Calculated properties

According to MS2, chalcopyrite ZnSiAs2 [I-42d] has a hole mass (harmonic mean over directions) of 0.200 m_e.
According to PBE, GeSi3O8 [C2/m] (-0.5% biaxial strain in the (100) plane) has a hole mass (harmonic mean over directions) of 1.311 m_e, an energy relative to the unstrained cell of 0.777 meV/atom and a mean in-plane stress, positive in tension of -2.601 GPa.
According to optB88-vdW, ilmenite-type ZnSnO3 has a hole mass (harmonic mean over directions) of 2.762 m_e.
In the lab, GaSe (P63/mmc) shows a hole mass of 0.2 m_e (hexagonal, along c). According to SCAN, β-GaSe has a hole mass (harmonic mean over directions) of 0.263 m_e.
At the r2SCAN+D4 level, Ga2SeS [P63mc] (-1.5% biaxial strain in the (0001) plane) shows a hole mass (harmonic mean over directions) of 0.435 m_e, an energy relative to the unstrained cell of 4.787 meV/atom and a mean in-plane stress, positive in tension of -2.266 GPa.
According to PBE+D3(BJ), Sn4S7Se [No. 8] ((100) plane strained biaxially by +3%, remaining dimensions unchanged) has a hole mass (harmonic mean over directions) of 0.451 m_e, an energy relative to the unstrained cell of 18.19 meV/atom and a mean in-plane stress, positive in tension of 4.031 GPa.
At the r²SCAN level, Al4SbAs3 [No. 215] shows a hole mass (harmonic mean over directions) of 0.239 m_e, a shear modulus (Hill average) of 41.06 GPa, a Young's modulus (Hill average) of 102.9 GPa, an elastic constant C11 of 107.3 GPa and an elastic constant C12 of 50.63 GPa.
At the MS2 level, YScBN3 [No. 12] shows a hole mass (harmonic mean over directions) of 1.226 m_e.